Computed values

Compound & Method & Remark & Log10 of an upper bound on the high-pressure rate constant in s⁻¹ (200 °C) & Log10 of an upper bound on the high-pressure rate constant in s⁻¹ (300 °C) & Log10 of an upper bound on the high-pressure rate constant in s⁻¹ (400 °C) \\
\hline
gas-phase reaction AlMe2(SH) → AlMe2 + SH & a collision-limit estimate on PBE0-D3(BJ) & not checked against measurements & -26.7 & -19.0 & -13.7 \\